First-principles data

Formula & Case & Theory & Remark & Harmonic frequency ω [cm⁻¹] \\
\hline
amorphous SiO$_{2}$ with a surface OH density of 4.1 nm⁻² & band of the O-H stretch of hydrogen-bonded OH bonded to Si (the 2nd highest in wavenumber of 3 such; one mode per cell) at the reacting site after the step O-H* + SiMe3(OEt) → O-SiMe2(OEt)* + CH4, 1.5 nm² cell & DFT-PBEsol & such values missed their lab check in r2SCAN+rVV10; one small patch, and a learned potential made the glass; the product may have lower forms & 3047 \\